DFT results

Crystal, Symmetry, experimental value, Theory, Remark, ΔHf [eV atom⁻¹]
SrCr2O5, "C2/m, monoclinic", -, PBE+U, -, -2.4
α-Si3N4, "P31c, trigonal", formation enthalpy = -828.9 kJ/mol (α), PBE+D3, doubtful: it includes the strain energy of another functional's geometry, -1.3
InAlTe3, P63/mmc, -, PET-OMAD-S (machine-learned potential), -, -0.2
Al2Se2Te, "R3m, rhombohedral", -, SevenNet-l3i5 (machine-learned potential), doubtful: it includes the strain energy of another functional's geometry, -0.6
Pb4BeS4Se, "Cm, monoclinic", -, PBEsol, -, -0.5
SnSi2N4, "P2_1/m, monoclinic", -, optB88-vdW, -, -0.6
HfTaNb2C4, "Cmmm, orthorhombic", -, PBE, -, -0.7
MnFe3, P-6m2, -, AM05, doubtful: it includes the strain energy of another functional's geometry, -0.1
orthorhombic CoTe2, Pnnm, "formation enthalpy = -19.5 kcal/mol (measured at 603-723 K, corrected to 298 K with estimated heat capacity change, emf cell)", MACE-MPA-0 (machine-learned potential), doubtful: it includes the strain energy of another functional's geometry, -0.2
TiZr2O6, "Immm, orthorhombic", -, PBE, -, -3.1
ordered GaTe0.25Se0.75, "P3m1, trigonal", -, r²SCAN+D3(BJ), -, -0.6
La3Al5MnO14, P321, -, PBE+U, -, -3.4
MgNb2S6, "P4_2/mnm, tetragonal", -, PBEsol, doubtful: it includes the strain energy of another functional's geometry, -0.9
ZrVO4, "Pmc2_1, orthorhombic", -, PBEsol, -, -2.8
BaFe2SnO6, P4/mmm, -, PW91, doubtful: it includes the strain energy of another functional's geometry, -1.6
Al2Co, "P-3m1, trigonal", -, r²SCAN, doubtful: it includes the strain energy of another functional's geometry, -0.2
Ta3Nb3C2N, "P3, trigonal", -, SevenNet-l3i5 (machine-learned potential), -, -0.7
MgZn2O3, "Imm2, orthorhombic", -, LAK, doubtful: it includes the strain energy of another functional's geometry, -2.2
Hg4Se3Te, P3m1, -, PBEsol, doubtful, -0.2
TaGeSi, Pmc21, -, PBE, doubtful: it includes the strain energy of another functional's geometry, -0.2
Cd2PCl, R-3m, -, PET-OMAD-S (machine-learned potential), -, -0.3
AlB3N2P2, P3m1, -, LDA, doubtful: it includes the strain energy of another functional's geometry, -0.2
Ti2Ru2AsP, P-6, -, PBEsol, -, -0.9
Au2Ag4Cl5Br, "P3m1, trigonal", -, PBE, -, -0.3